Computed values

- Ba2CaRuO6 (Fm-3m), tantalum at the calcium position (Ta_Ca), 1 in 4: DFT (r2SCAN) (remark: not the ground state) lattice parameter a 8.287 Å, average distance from the dopant site to its 6 nearest neighbors 2.022 Å, change in cell volume per atom -2.020 %
- Sc4CSeS2 (I4/mmm): DFT (LDA) formation energy -1.71 eV per atom
- BaSi4O9 (P-6c2), W substituting for Si (4-fold site), 1 in 8: DD-RSH-CAM theoretical occupied-unoccupied gap 5.167 eV, total spin moment ms of the cell 2 μB, maximum spin magnetic moment on a single atom 1.022 μB
- Zr2Ge(100) surface (I4/mmm), 5.8 Å film: DFT (r2SCAN) surface energy 1.87 J/m²
- NaAg2Cl3(100) surface (I4/mmm), 5.8 Å film: AM05 E_vac − E_CBM 3.39 eV
- Ba2ZrRhO6 (Fm-3m), scandium at the zirconium position (Sc_Zr), 1 in 4: MACE-MPA-0 (machine-learned potential) ΔE_sub 1.17 eV
- SrPdCuAsSb (Cmme), phosphorus at the arsenic position (P_As), 1 in 6: DFT (r2SCAN) density of states within about 0.4 eV of the Fermi energy 0.424 states/eV per atom
- Sb2OS2 (Cmc21), (100) surface, 7.7 Å film: HISS+SOC (remark: doubtful: the cells may differ in a second way, such as a distortion that only some of them made, so their differences needn't come from the stated change) VBM depth below vacuum 6.13 eV
- Mg4ZnSn3(110) surface (P4/mmm), 6.8 Å film: HISS theoretical band gap Eg 0.00 eV
- Au2GaSn2(010) surface (Cmc21), 19.4 Å film: DFT (LDA) electron work function 4.35 eV
- Tl2Po (P3): optB88-vdW (remark: doubtful: it includes the strain energy of another functional's geometry) formation energy -0.20 eV per atom
- Nb3Mo13 (Pm-3m), neutral vacant niobium site (Va_Nb), 32-atom cell, Mo-rich: PET-OMAD-S (machine-learned potential) energy of formation 3.35 eV